Computed values

ωB97M-V//ωB97X-D3(BJ) gives the gas-phase dissociative ionization e⁻ + SiMe3(dmae) → SiMe2(dmae)⁺ + CH3 + 2 e⁻ (dmae: 2-dimethylaminoethoxo) (remark: not checked against measurements) a thermochemical threshold at 0 K of 7.72 eV.
PBE0-D3(BJ)//ωB97X-D3(BJ) gives the gas-phase electron-impact dissociative ionization SiCl₂(NH₃) + e⁻ → Cl⁺ + SiCl(NH₃) + 2e⁻ (remark: not checked against measurements) a thermochemical threshold at 0 K of 17.36 eV.
r2SCAN-D4//ωB97X-D3(BJ) gives the gas-phase dissociative electron attachment e⁻ + InMe2(OtBu) → InMe(OtBu)⁻ + CH3 (remark: not checked against measurements) a thermochemical threshold at 0 K of 0.65 eV.
r2SCAN-D4//ωB97X-D3(BJ) gives the gas-phase ion-pair formation e⁻ + MoCp2Br2 → MoCp2Br⁺ + Br⁻ + e⁻ (remark: not checked against measurements; a ground state's spin is unsure) a thermochemical threshold at 0 K of 5.33 eV.
PBE0-D3(BJ)//ωB97X-D3(BJ) predicts that the gas-phase electron-impact dissociative ionization LuI₂ + e⁻ → I⁺ + LuI + 2e⁻ (remark: not checked against measurements; includes a large, rough spin-orbit shift) has a thermochemical threshold at 0 K of 13.58 eV.
ωB97M-V//ωB97X-D3(BJ) gives the EI fragmentation Ta(OH)₄ + e⁻ → [OH]⁺ + Ta(OH)₃ + 2e⁻ (gas phase) (remark: not checked against measurements) a thermochemical threshold at 0 K of 17.34 eV.
B2GP-PLYP-D3(BJ)//ωB97X-D3(BJ) gives the gas-phase dissociative electron attachment e⁻ + AsCl2 → AsCl⁻ + Cl (remark: not checked against measurements) a thermochemical threshold at 0 K of 1.86 eV.
CCSD(T)//ωB97X-D3(BJ) predicts that the gas-phase DEA reaction Zr(O)H + e⁻ → ZrO⁻ + H (remark: not checked against measurements; some of this molecule's thresholds have a large triples correction) has a thermochemical threshold at 0 K of 1.49 eV.
B2GP-PLYP-D3(BJ)//ωB97X-D3(BJ) gives the gas-phase dissociative electron attachment e⁻ + ZnEt(SMe) → Zn(SMe)⁻ + C2H5 (remark: not checked against measurements) a thermochemical threshold at 0 K of 1.14 eV.
ωB97M-V//ωB97X-D3(BJ) gives the gas-phase dissociative ionization e⁻ + MoCp2Me2 → MoCpMe2 + Cp⁺ + 2 e⁻ (remark: not checked against measurements; a ground state's spin is unsure) a thermochemical threshold at 0 K of 11.96 eV.
PBE0-D3(BJ)//ωB97X-D3(BJ) predicts that the ionizing electron collision that splits a free AsN molecule to give N + As⁺ + 2e (parent molecule: arsenic mononitride) (remark: an atom's spin-orbit lowering may be too small) has a thermochemical threshold at 0 K of 14.35 eV.
PBE0-D3(BJ)//ωB97X-D3(BJ) gives the gas-phase dissociative ionization e⁻ + NiCl → Ni + Cl⁺ + 2 e⁻ (remark: not checked against measurements; the double hybrid and the other functionals disagree) a thermochemical threshold at 0 K of 16.72 eV.
B2GP-PLYP-D3(BJ)//ωB97X-D3(BJ) gives the DEA reaction of an isolated Ni(N₂) molecule yielding Ni⁻ and neutral N₂ (remark: not checked against measurements) a thermochemical threshold at 0 K of 0.48 eV.
CCSD(T)//ωB97X-D3(BJ) gives the gas-phase dissociative electron attachment e⁻ + Hf(OH)3 → Hf(OH)2 + OH⁻ (remark: not checked against measurements) a thermochemical threshold at 0 K of 3.56 eV.
ωB97M-V//ωB97X-D3(BJ) predicts that the gas-phase DEA reaction IF₆ + e⁻ → IF₅⁻ + F (remark: not checked against measurements) has a thermochemical threshold at 0 K of -1.48 eV.
B2GP-PLYP-D3(BJ)//ωB97X-D3(BJ) predicts that the gas-phase ion-pair formation e⁻ + NEtMe2 → CH3N(CH2)CH2CH3⁺ + H⁻ + e⁻ (parent molecule: ethyldimethylamine) (remark: not checked against measurements) has a thermochemical threshold at 0 K of 8.65 eV.